Computed values

| crystal | space group | system | method | remark | result |
|---|---|---|---|---|---|
| monoclinic HfO2 | P21/c, #14 | H_i-Ti_Hf associate, charge +1, atom: Hf with 7 O at 2.06 to 2.21 Å and 1 H at 2.46 Å, 2.5 Å from the defect | HSE06 ΔSCF on r2SCAN geometries | such values missed their lab check, which had only other elements; the frozen core may make Hf's shifts 10 to 20% too large | core-level Hf 4f binding-energy shift (relative to the perfect crystal) 0.43 eV |
| a-HfO2 on a-SiO2 | - | Hf atom (bonded to 5 O at 1.90 to 2.14 Å; 2.4 Å from the defect's centre; 0.6 Å into the amorphous HfO2 from the interface) at an O vacancy (charge +2; 2.7 Å into the amorphous HfO2 from the interface) in a stack | r2SCAN ΔSCF on HSE06 geometries | atoms' shifts narrowly missed their lab check; one small model of the interface; includes a wider rearrangement of the stack; the frozen core made Hf's shifts 21% too large in test molecules | core-level Hf 4f binding-energy shift (relative to the mean line inside the amorphous HfO2 without the defect) 0.67 eV |